PbFCl-type bismuth oxybromide, two-dimensional crystal, 1 layer thick; evGW0@PBEsol; theoretical bandgap energy 4.13 eV; vs experiment: bulk BiOBr (P4/nmm): optical gap = 2.64 eV (powder, indirect, diffuse reflectance Tauc plot)